## (100)-oriented Mg6RhAg surface in I4/mmm, No. 139, 9.1 Å thick layer
rev-vdW-DF2 results
work function: 4.10 eV

## (110)-oriented Hf4PdCu surface in P4/mmm, No. 123, 9.0 Å thick layer
GGA-PBEsol results
work function: 3.89 eV

## potassium hexachlorotechnetate, slab model of the (111) surface, roughly 11 angstroms thick
GGA-PBEsol results
work function: 5.23 eV

## Mg4ZnGa in P4/mmm, (110) surface, 4.6 Å film
HSE results
work function: 3.52 eV

## (001)-oriented Fe5Co6Al surface in Immm, No. 71, 11.9 Å thick layer
r²SCAN results
work function: 4.99 eV

## ScPd2Cu, (100) film, about 10 Å thick ({110} on the underlying tetragonal axes), with Au for the outermost Cu
HSE results
work function: 3.83 eV

## YNi2Cu4, (101) film, about 8 Å thick (on the ordered crystal's own axes)
MS-PBEl results
work function: 4.50 eV

## (10-10)-oriented TiFeP surface in P-62m, No. 189, 20.4 Å thick layer
r²SCAN results
remark: doubtful
work function: 3.79 eV

## NbIr8 in I4/mmm, (110) surface, 5.8 Å film
DFT-LDA results
work function: 5.13 eV

## Ba2Pt3, slab model of the (110) surface, ~7 Å thick, outermost Pt replaced by Ag
GGA-PBEsol results
work function: 2.92 eV

## (101)-oriented Sc3CuAl2 surface in P4/mmm, No. 123, 15.3 Å thick layer
GGA-PBEsol results
work function: 3.71 eV

## MoCr4 in I4/m, (100) surface, 16.1 Å film
r²SCAN results
work function: 4.37 eV

## (001)-oriented Ir2Co5 surface in C2/m, No. 12, 11.2 Å thick layer
mTASK results
work function: 4.04 eV

## (0001)-oriented Pt7Au2 surface in P-31m, No. 162, 6.9 Å thick layer
GGA-PBEsol results
work function: 5.91 eV

## Zr2GaC in R3m, (11-20) surface, 9.9 Å film
HISS results
work function: 2.71 eV

## RhCu in I41/amd, (001) surface, 11.1 Å film
GGA-PBEsol results
work function: 5.11 eV

## (11-20)-oriented CoAuIn3 surface in P3m1, No. 156, 4.5 Å thick layer
optB88-vdW results
work function: 4.20 eV

## (11-20)-oriented SrRhZnIn surface in R3m, No. 160, 4.4 Å thick layer
r2SCAN+D3(BJ) results
work function: 3.08 eV

## (001)-oriented Y2Pt2In3 surface in C2/m, No. 12, 6.8 Å thick layer
GGA-PBEsol results
work function: 4.07 eV

## (010)-oriented Hf3WC4 surface in C2/m, No. 12, 4.8 Å thick layer
r2SCAN+SOC results
work function: 3.70 eV

## CoNi2Al2, slab model of the (001) surface, film thickness ~7 Å, plane indexed on the ordered lattice, Cu replacing the outermost Ni atoms
BLYP results
work function: 4.13 eV

## (110)-oriented Ir3Ni surface in P4/mmm, No. 123, 7.6 Å thick layer
r²SCAN results
work function: 5.48 eV

## Co2Pd2Ni5, slab model of the (100) surface, ca. 10 Å thick, in the ordered crystal's own setting
HSE results
remark: doubtful
work function: 4.17 eV

## (11-20)-oriented CaPdAgZn surface in R3m, No. 160, 6.6 Å thick layer
HSE results
work function: 3.84 eV